Simulation summary

| crystal | system | functional | remark | result |
|---|---|---|---|---|
| acid-assisted hydrolytic rupture of the Si–F bond in Si(SiH$_3$)$_3$–F (a cluster mimicking halogen-etched silicon) by the H$_3$O⁺ ion in aqueous media | direct mechanism with no adduct intermediate, 3 additional explicit waters, etchant concentration 1 mol/L | PBE0-D3(BJ)/SMD//B3LYP-D4 | this method missed its lab check; the change with temperature is unreliable; a structure keeps a stray imaginary mode; rough, as its top isn't a saddle; probably too high, as the hydronium must stay beside the bond | lg(k/s⁻¹) per bond from Eyring theory at 80 °C and c(etchant) = 1 mol/L -1.8; lg(k/s⁻¹) per bond from Eyring theory at 160 °C and c(etchant) = 1 mol/L -0.8 |
| diamond cubic Si | interstitial hydrogen adjacent to substitutional zinc, charge 0, spin 1/2, about C1 symmetry, nucleus: H with 1 Si at 1.48 Å and 1 Zn at 1.75 Å, part of the defect, 3.23 Å from the atom with the most spin | HSE06 hybrid DFT | probably depends on the cell's size | ¹H Fermi contact coupling -0.93 MHz; electron–nuclear dipolar coupling A$_{dip}$ of ¹H (A∥ = A$_{iso}$ + 2A_dip) -1.14 MHz; Voronoi spin population of the atom 0.012 electrons |
| monoclinic HfO$_2$ | boron replacing hafnium, μ$_{tot}$(q = 0) = 1 μB, μ$_{tot}$(q = -1) = 0 μB | DD-r²SCAN | it has rearranged away from the named sites | offset ΔQ of the potential energy curve minima for charge states 0 and -1 3.21 amu^½ Å; largest atom displacement on changing charge state, 0/-1 0.20 Å |
| Si-terminated fluorite CoSi2(111) / Si-terminated fluorite NiSi2(111) junction | bottom layer first, strain at most 0.7%, close-packed rows parallel | r2SCAN meta-GGA | an idealized interface | sum of net atomic Bader charges in the bottom CoSi$_2$ per unit area -0.2 e/nm²; Bader-partitioned net charge per unit area of the upper NiSi$_2$ 0.2 e/nm² |
| SiGe (F-43m) with Sb replacing 3.12% of the Ge atoms (7.3×10²⁰ cm⁻³) | ordered alloy supercell, periodic charge-neutral doping, pristine r2SCAN lattice constants, SOC not included | HSE06 on r²SCAN geometries | not checked against measurements | ε$_F$ − ε$_c$ for rigid undoped-host bands at matched electron concentration 0.242 eV; rigid-band density of states at the Fermi level of the undoped host at the same electron concentration 4.8e+21 per eV per cm³ |
| α-cristobalite SiO$_2$(101) surface with 2.4 OSi(CH3)3 and 2.4 OH groups per nm² | C atom (in C5H10O2; bonded to 3 H and C; one of 3 alike) of reacted tBuCOOH (turned into C6H13O2 (with CH3 from the slab, on Si)), surface concentration Γ = 0.61 nm⁻² | r²SCAN ΔSCF on r²SCAN+rVV10 geometries | not checked against measurements; one of several forms of this termination; other products may be lower | core-level C 1s binding-energy shift (relative to C bonded to 3 H and C in gaseous tBuCOOH) -0.83 eV; initial-state part of the C 1s shift (relative to C bonded to 3 H and C in gaseous tBuCOOH) -0.12 eV; final-state (screening) part of the C 1s shift (relative to C bonded to 3 H and C in gaseous tBuCOOH) -0.71 eV |
| non-crystalline Ga-Zn oxide of metal composition Ga:Zn = 1:2 | H atom (neighbours Ga at 1.55 Å (which has 3 O); nearest O at 2.77 and 2.81 Å) at an O vacancy holding one H (charge -1; as H on metal; the missing O was bonded to 2 Ga and 2 Zn; nearest metals Ga at 1.8 Å, Zn at 2.6 Å, Zn at 2.8 Å, Zn at 3.3 Å and Zn at 3.4 Å) | LAK on r²SCAN geometries | such values missed their lab check, which had only other elements; a learned potential made the glass; metals trap two of the electrons, and in HSE06 such forms are almost never as stable as charge +1; includes a lasting rearrangement of the glass | ²H quadrupolar coupling constant (C_Q) 0.083 MHz; EFG tensor asymmetry 0.04 |
| Se + Kr system (two neutral atoms in free space) | lowest electronic state found, head-on collision, vs. center-of-mass energy | scalar-relativistic Hartree-Fock | not checked against measurements | r$_{min}$ at 1 eV 2.675 Å; r$_{min}$ at 3 eV 2.174 Å; r$_{min}$ at 10 eV 1.729 Å; r$_{min}$ at 30 eV 1.434 Å; r$_{min}$ at 100 eV 1.123 Å; r$_{min}$ at 300 eV 0.849 Å |
| substrate-free ZrO$_2$ film with a thickness of 6 cation layers, cut parallel to the (100) plane of the polar Pca21 crystal | polar axis ∥ c, double-sided HCl adsorption at 2 per 26 Å² per face | one-shot HSE06 on r²SCAN+rVV10 orbitals and geometries | this method missed its lab check; sensitive to the arrangement of H; the k-mesh can miss a band edge | mean bulk-based ionization potential (IP) of the top and bottom surfaces 9.58 eV |
| the aqueous cleavage of the In-Sb bond of In(OH)2(H2O)-SbH2 (a cluster model of InSb) by OH⁻ | 3 further explicit waters, etchant at 1 mol/L, hydrolysis | LC-ωPBE-D3(BJ)/SMD//B3LYP-D4 | this method missed its lab check; includes the metal's uptake of water; the metal may hold too few waters | ΔG$_{RC}$ relative to isolated reactants (T = 25 °C) -30.5 kJ mol⁻¹; Gibbs energy of the intermediate relative to the separated reactants (with the bond broken and no new group other than water on the metal, 25 °C) 61.2 kJ/mol; relative Gibbs energy of TS2 (hydrogen transfer, 25 °C, separated reactants as zero) 90.3 kJ mol⁻¹; relative free energy of the product complex (PC) at 25 °C, with the sum of the isolated reactants set to zero 18.0 kJ mol⁻¹ |
| the reaction CH2CH2CCCHCHC* + O* → CHCH2CCCHCHC* + OH* on Ir(211) | - | optB88-vdW//rev-vdW-DF2 | not checked against measurements | energy change of the surface reaction, each species adsorbed on its own 0.08 eV |
| corundum (Al$_2$O$_3$) | interstitial ruthenium, charge -2, atom: Ru with 4 O at 2.03 to 2.62 Å and 5 Al at 2.18 to 2.62 Å, part of the defect | r2SCAN meta-GGA | - | ground-state Bader charge of Ru -1.41 e |